Task: estimate the DFT-PBEsol result for cubic PuSn intermetallic in Fm-3m, #225 (remark: not the ground state; doubtful).
Answer: magnetization M 2.59 μ_B/atom

Q: What does DFT-PBEsol give for cubic CrAu3 intermetallic in Pm-3m, #221 ((001)-plane biaxial strain: +2%)?
A: The magnetization M is 1.12 μ_B/atom.

Task: estimate the OFR2 result for C15 Co2Ta in Fd-3m, #227.
Answer: magnetization M 0.22 μ_B/atom

Task: estimate the rSCAN result for VO in I-4m2.
Answer: magnetization M 0.00 μ_B/atom

Task: estimate the TM result for cubic NbCo2Ir intermetallic in Fm-3m, #225 (same cell size and shape as NbCo2Al).
Answer: magnetization M 0.80 μ_B/atom

Q: What does BEEF-vdW give for cubic TiCo intermetallic in Pm-3m, #221 ((110)-plane biaxial strain: -2%)?
A: The magnetization M is 0.43 μ_B/atom.

Q: What does DFT (r2SCAN) give for tetragonal europium hydride chloride (EuHCl) in P4/nmm, #129 (-1% uniaxial deformation along [110])?
A: The magnetization M is 2.33 μ_B/atom.

Q: What does DFT-PBEsol give for trigonal Ba2PbMnO6 (barium lead manganese oxide) in P-3m1, #164 (collinear up-up-down state)?
A: The magnetization M is 0.10 μ_B/atom.

Q: What does r²SCAN-L give for tetragonal RhCo6Pt intermetallic in P4/mmm, #123 ((100)-plane biaxial strain: -4.5%)?
A: The magnetization M is 1.44 μ_B/atom.

Task: estimate the DFT-PBEsol result for monoclinic FePt2Ni8 intermetallic in C2/m, #12.
Answer: magnetization M 0.76 μ_B/atom

Q: What does hybrid DFT (HSE06) give for triclinic Ta4WCrZr2C8 in P-1, #2 ((001)-plane biaxial strain: +1.5%)?
A: The magnetization M is 0.15 μ_B/atom.

Task: estimate the DFT-PBEsol result for Ta2Mn3Al in P4/mmm (-1.2% biaxial strain in the (110) plane).
Answer: magnetization M 0.28 μ_B/atom

Q: What does DFT (r2SCAN) give for paramelaconite (Cu4O3) ((110)-plane biaxial strain: -2.4%)?
A: The magnetization M is 0.28 μ_B/atom.

Task: estimate the WC result for tetragonal HfFePd6 intermetallic in P4/mmm, #123 ((001)-plane biaxial strain: -2.4%).
Answer: magnetization M 0.53 μ_B/atom

Task: estimate the PBEsol+SOC result for trigonal CsNiIrCl6 (cesium nickel iridium chloride) in P312, #149.
Answer: magnetization M 0.22 μ_B/atom

Q: What does r²SCAN+rVV10 give for trigonal Pt2VSSe5 in P3m1, #156 (alternating spin-up and spin-down (0001) planes)?
A: The magnetization M is 0.00 μ_B/atom.

Q: What does HSE03 give for orthorhombic GaMnZr2Hf3Sb2 in Amm2, #38 (alternating spin-up and spin-down (001) planes)?
A: The magnetization M is 0.00 μ_B/atom.

Q: What does OFR2 give for Co2Ir3NiAl6 in Pm?
A: The magnetization M is 0.11 μ_B/atom.

Task: estimate the DFT (LDA) result for tetragonal MnPt3 intermetallic in P4/mmm, #123 (remark: not the ground state).
Answer: magnetization M 0.87 μ_B/atom
Measurements on MnPt3 (Cu3Au type, Pm-3m) find a saturation moment per atom of 1.03 μB (77 K).

Q: What does DFT-PBEsol give for cubic CrMn2Ir intermetallic in Fm-3m, #225 (remark: doubtful)?
A: The magnetization M is 1.20 μ_B/atom.

Q: What does DFT-PBEsol give for hexagonal VZnGa intermetallic in P63/mmc, #194 (at a pressure of 6 GPa)?
A: The magnetization M is 0.33 μ_B/atom.

Q: What does DFT (LDA) give for tetragonal SrCuMnGe2 (strontium copper manganese germanide) in I-4m2, #119 (+1% uniaxial deformation along [001])?
A: The magnetization M is 0.55 μ_B/atom.

Q: What does DFT-PBEsol give for trigonal LiSmPd2P2 (lithium samarium palladium phosphide) in P-3m1, #164 (+1.2% uniaxial deformation along [1-100])?
A: The magnetization M is 0.92 μ_B/atom.

Q: What does DFT (r2SCAN) give for Hg2CrAl3O8 in R-3m?
A: The magnetization M is 0.21 μ_B/atom.